WC predicts that La₂Au₆Al intermetallic in P3̄m1, No. 164 (remark: doubtful: it includes the strain energy of another functional's geometry) has a ΔH_f of -0.66 eV/atom.

HSE predicts that Hf₃IrAu₂Al₃ intermetallic in P6̄2m, No. 189 (remark: doubtful: it includes the strain energy of another functional's geometry) has a ΔH_f of -0.83 eV/atom.

r²SCAN gives the (100) facet of zirconium platinum silicide Zr₂PtSi₂ in P4/mbm, No. 127 (9.5 Å thin film) a work function φ of 3.55 eV.

GGA-PBEsol predicts that the (100) surface of CaMg2Cu4 in I4/mmm (16.4 Å film) has a near-Fermi-level density of states (DOS, window half-width ≈ 0.2 eV) of 0.387 states/eV per atom.

GGA-PBEsol predicts that a v_{Pt}[0] center in magnesium platinum palladium antimonide MgPt₄PdSb in P4/mmm, No. 123 (periodic cell with 28 atoms) has a near-Fermi-level density of states (DOS, window half-width ≈ 0.4 eV) of 0.451 states/eV per atom.

HSE predicts that a v_{Ca}[0] center (next to 2 Au and 14 Zn) in Ca₃Au₂Zn₉ intermetallic in C2/m, No. 12 (28-atom simulation cell, with respect to the elemental phases) (remark: doubtful: it includes the strain energy of another functional's geometry) has a defect formation enthalpy ΔH_f of 2.32 eV.

r²SCAN+SOC gives a v_{La}[0] center (8-fold site) in La₃Ir₃Ga₂ intermetallic in P2₁/m, No. 11 (32-atom simulation cell, with respect to the elemental phases) (remark: doubtful: it includes the strain energy of another functional's geometry) a defect formation enthalpy ΔH_f of 3.35 eV.

LAK predicts that the cesium rubidium indium bromide CsRbIn₂Br₄ in C2, No. 5 has a harmonic mean of the directional hole effective masses of 0.718 m_e.